First-principles data

According to DD-RSH-CAM, Pt on Zn's site in MgZnSe2 (P-4m2) (an ordered alloy) (remark: a charge may not be stable) has a highest stable charge of 2 e.

According to HSE06, an O-for-Te substitution (OTe) in ordered Mg0.75Cd0.25Te (#215) (chemically ordered alloy) has a highest stable charge of 0.00 e.